gaseous InF3(py) (name: trifluoro(pyridine)indium) was studied in G0W0@ωB97X-D3(BJ)//ωB97X-D3(BJ) (remark: not checked against measurements), where its binding energy of occupied level 14 (counted from the highest, with levels of like energy grouped) equals 17.7 eV, its binding energy of occupied level 15 (counted from the highest, with levels of like energy grouped) equals 19.3 eV, its binding energy of occupied level 16 (counted from the highest, with levels of like energy grouped) equals 22.0 eV, its binding energy of occupied level 17 (counted from the highest, with levels of like energy grouped) equals 25.0 eV, its binding energy of occupied level 18 (counted from the highest, with levels of like energy grouped) equals 25.8 eV and its binding energy of occupied level 19 (counted from the highest, with levels of like energy grouped) equals 26.7 eV.
Within G0W0@ωB97X-D3(BJ)//ωB97X-D3(BJ), gaseous In(tBu)3 (name: tris(tert-butyl)indium) (remark: not checked against measurements) is found to have a binding energy of occupied level 14 (counted from the highest, with levels of like energy grouped) of 23.3 eV and a binding energy of occupied level 15 (counted from the highest, with levels of like energy grouped) of 24.9 eV.